Computed values

Crystal  Space group  System  Theory  Remark  Result
InAl3N3As  R3m  (0001) plane strained biaxially by -0.75%  SCAN  -  electronic density of states near the Fermi level (within about 0.2 eV) 0.132 states/eV per atom
dititanium nitride (Ti2N)  R-3m  -  BLYP  -  electronic density of states near the Fermi level (within about 0.2 eV) 0.916 states/eV per atom; mean Fermi velocity ⟨vF⟩ 2.708 10⁵ m/s
WCrN  P4/nmm  -  LDA  -  electronic density of states near the Fermi level (within about 0.2 eV) 0.503 states/eV per atom
Ti4N  Pm-3m  -  PBEsol  -  electronic density of states near the Fermi level (within about 0.2 eV) 0.974 states/eV per atom; G_Hill 89.61 GPa; VRH-averaged elastic modulus E 228.7 GPa; C11 279.7 GPa; C12 115.2 GPa; C44 94.87 GPa
BaNi3O4  Cmmm  -  PBEsol+SOC  -  electronic density of states near the Fermi level (within about 0.2 eV) 0.563 states/eV per atom; maximum atom-resolved spin moment 0.963 Bohr magnetons; largest absolute orbital contribution to an atom's magnetic moment 0.084 Bohr magnetons
VNi  Cmmm  -  vdW-DF2  -  electronic density of states near the Fermi level (within about 0.2 eV) 1.516 states/eV per atom; mean Fermi velocity ⟨vF⟩ 1.985 10⁵ m/s
Y2Rh2Cu  Immm  -  PBEsol  -  electronic density of states near the Fermi level (within about 0.2 eV) 0.557 states/eV per atom; G_Hill 36.47 GPa; VRH-averaged elastic modulus E 99.40 GPa; Voigt-Reuss-Hill Poisson ratio ν_VRH 0.363; isotropic aggregate VP 4.629 km/s; aggregate shear-wave velocity VS 2.147 km/s
Sc2RuAgC  P4/mmm  -  PBEsol+SOC  -  electronic density of states near the Fermi level (within about 0.2 eV) 0.621 states/eV per atom
PtCu2Zn3  P4/mmm  constrained to the PtAu2Zn3 lattice  PBEsol  -  electronic density of states near the Fermi level (within about 0.2 eV) 0.281 states/eV per atom
Pd2AuAl3  P4/mmm  constrained to the Pd2NiAl3 lattice  PBEsol  -  electronic density of states near the Fermi level (within about 0.2 eV) 0.237 states/eV per atom; Drude plasma energy ħω_p averaged over directions 7.913 eV; ωp (basal plane) 8.045 eV; Drude plasma energy ħω_p along the c axis 7.643 eV; bulk resistivity × MFP, directional mean 9.159 10⁻¹⁶ Ω m²; (ρλ)_ab 8.851 10⁻¹⁶ Ω m²
Ta2GaC MAX phase  P63/mmc  -1.2% biaxial strain in the (0001) plane  r2SCAN+rVV10  -  electronic density of states near the Fermi level (within about 0.2 eV) 0.337 states/eV per atom; energy relative to the unstrained structure 4.115 meV/atom; mean in-plane stress σ∥ (positive = tensile) -4.064 GPa
CuZnBi  Cmcm  -  optB88-vdW  -  electronic density of states near the Fermi level (within about 0.2 eV) 0.283 states/eV per atom
MnRu4Ga3  R-3m  -  r2SCAN  not the ground state  electronic density of states near the Fermi level (within about 0.2 eV) 0.685 states/eV per atom; spin polarisation near the Fermi level 43.55 %; maximum atom-resolved spin moment 3.219 Bohr magnetons
CuAg3  P-6m2  -  LDA+SOC  -  electronic density of states near the Fermi level (within about 0.2 eV) 0.297 states/eV per atom
LaO2  I4/mmm  -  PBEsol  -  electronic density of states near the Fermi level (within about 0.2 eV) 0.387 states/eV per atom; mean Fermi velocity ⟨vF⟩ 5.486 10⁵ m/s; Drude plasma energy ħω_p averaged over directions 5.097 eV; ωp (basal plane) 1.281 eV; Drude plasma energy ħω_p along the c axis 8.641 eV; bulk resistivity × MFP, directional mean 11.47 10⁻¹⁶ Ω m²
TaMoSi2P2  P4mm  -  LDA (VWN)  -  electronic density of states near the Fermi level (within about 0.2 eV) 0.352 states/eV per atom
Ag4Al3  Immm  -  r2SCAN  -  electronic density of states near the Fermi level (within about 0.2 eV) 0.242 states/eV per atom
BaPtZnIn  R3m  -  r2SCAN+rVV10  -  electronic density of states near the Fermi level (within about 0.2 eV) 0.438 states/eV per atom; mean Fermi velocity ⟨vF⟩ 5.174 10⁵ m/s
Ba2InGa3  Cm  -  HSE06  -  electronic density of states near the Fermi level (within about 0.2 eV) 0.125 states/eV per atom
RuZn2Ge  P6_3/mmc  -  r2SCAN  -  electronic density of states near the Fermi level (within about 0.2 eV) 0.471 states/eV per atom
Cs2Nb2TeSSe4  P1  -  rev-vdW-DF2  -  electronic density of states near the Fermi level (within about 0.2 eV) 0.373 states/eV per atom
FeRh2In  P4/mmm  at a pressure of 9 GPa  TASK  -  electronic density of states near the Fermi level (within about 0.2 eV) 0.561 states/eV per atom; mean Fermi velocity ⟨vF⟩ 3.357 10⁵ m/s; spin polarisation near the Fermi level -47.03 %; maximum atom-resolved spin moment 3.563 Bohr magnetons
Pt5Ag  Cmmm  constrained to the Pt5Cu lattice  HISS+SOC  -  electronic density of states near the Fermi level (within about 0.2 eV) 0.601 states/eV per atom
Sr2Ga3Ge  Pmm2  -  AM05  -  electronic density of states near the Fermi level (within about 0.2 eV) 0.331 states/eV per atom